With DFT-PBEsol, we obtain for monoclinic Li₂TaNbO₆ (C2) (+1.2% axial strain in the [010] direction) a hole mass (harmonic mean over directions) of 1.454 m_e, an energy relative to the unstrained cell of 0.683 meV/atom and a uniaxial stress, positive in tension of 1.955 GPa.
With SCAN, we obtain for Pb5SnS3Se3 (Cm) (remark: doubtful: the gap is so narrow that the bands may be inverted) a hole mass (harmonic mean over directions) of 0.101 m_e.
With PBE+D3(BJ)+SOC, we obtain for CsI (Fm-3m) (+3% biaxial strain in the (001) plane) a hole mass (harmonic mean over directions) of 1.143 m_e, an energy relative to the unstrained cell of 8.103 meV/atom and a mean in-plane stress, positive in tension of 0.689 GPa.
With DFT (LDA), we obtain for orthorhombic AlB₃N₄ (Amm2) (P = 2 GPa) (remark: doubtful) a hole mass (harmonic mean over directions) of 1.319 m_e.
With mBJ, we obtain for monoclinic Y₂In₃GaN₆ (Cm) a hole mass (harmonic mean over directions) of 1.553 m_e.
Calculations on MgO (Fm-3m) with RPBE+D3 yield a hole mass (harmonic mean over directions) of 0.942 m_e.
Calculations on monoclinic BaPb₇Zn₄S₁₂ (Pm) with revTPSS yield a hole mass (harmonic mean over directions) of 0.375 m_e.
With DFT-PBE, we obtain for monoclinic CdSn₂O₃ (C2/m) (+2.4% axial strain in the [010] direction) a hole mass (harmonic mean over directions) of 1.930 m_e, an energy relative to the unstrained cell of 4.173 meV/atom and a uniaxial stress, positive in tension of 2.952 GPa.
With GFN1-xTB (tight binding), we obtain for monoclinic SnSi₇C₈ (Pm) (biaxially strained by +1.5% in the (001) plane) a hole mass (harmonic mean over directions) of 1.270 m_e, an energy relative to the unstrained cell of 7.464 meV/atom and a mean in-plane stress, positive in tension of 6.753 GPa.
With rev-vdW-DF2, we obtain for monoclinic Cd₃SO₆ (P2₁/m) (remark: doubtful: the gap is so narrow that the bands may be inverted) a hole mass (harmonic mean over directions) of 0.898 m_e.
Calculations on rhombohedral Mg₂CaHgO₄ (R3m) (P = 5 GPa) with PBE+D3(BJ) (remark: doubtful) yield a hole mass (harmonic mean over directions) of 1.517 m_e.
Calculations on ZnSc2GeO6 (I4/m) (on the lattice of ZnGa2GeO6) with DFT-PBEsol yield a hole mass (harmonic mean over directions) of 1.174 m_e.
With DFT-PBE, we obtain for NaLiTa2S6 (R3) a hole mass (harmonic mean over directions) of 1.019 m_e.
With DFT-PBE, we obtain for rhombohedral LiAgCl₂ (R-3m) (-3% axial strain in the [0001] direction) a hole mass (harmonic mean over directions) of 1.089 m_e, an energy relative to the unstrained cell of 2.066 meV/atom and a uniaxial stress, positive in tension of -0.986 GPa.
With DFT-PBE, we obtain for GeSiO4 (P21) (+1.5% biaxial strain in the (001) plane, other dimensions held) a hole mass (harmonic mean over directions) of 2.829 m_e.
With DFT-PBE, we obtain for tetragonal Pb₅STe₄ (I4/mmm) (P = 2 GPa) a hole mass (harmonic mean over directions) of 0.124 m_e.